Computed values

Sc2FeSn6 [Cmmm] was studied in r2SCAN, where its average net Bader charge per Sc atom equals 1.44 e, its average net Bader charge per Fe atom equals -0.07 e and its average net Bader charge per Sn atom equals -0.47 e. tetragonal Ba3CaAg4 intermetallic [P4/mmm] was studied in r2SCAN, where its average net Bader charge per Ba atom equals 1.11 e, its average net Bader charge per Ca atom equals 1.36 e and its average net Bader charge per Ag atom equals -1.17 e. Within r2SCAN+rVV10, trigonal Bi4GeTe7 [P-3m1] is found to have an average net Bader charge per Bi atom of 0.76 e, an average net Bader charge per Ge atom of 0.48 e and an average net Bader charge per Te atom of -0.50 e. Within r2SCAN+rVV10, Ni(ClO4)2 [R-3] is found to have an average net Bader charge per Ni atom of 1.46 e, an average net Bader charge per Cl atom of 3.34 e and an average net Bader charge per O atom of -1.02 e.